DFT results

[TM] SnIr3O8 (Immm) (remark: doubtful: it includes the strain energy of another functional's geometry): formation energy per atom = -1.02 eV per atom
[r²SCAN] niobium pentachloride (P6_3/mmc) (remark: doubtful: it includes the strain energy of another functional's geometry): formation energy per atom = -1.50 eV per atom [experiment: NbCl5 (monoclinic, C2/m): formation enthalpy = -797.5 kJ/mol (298 K)]
[HSE] V3CuN (Pm-3m): formation energy per atom = -0.49 eV per atom
[MACE-MPA-0 (machine-learned potential)] HfZrLiCuSn4 (Pmm2): formation energy per atom = -0.31 eV per atom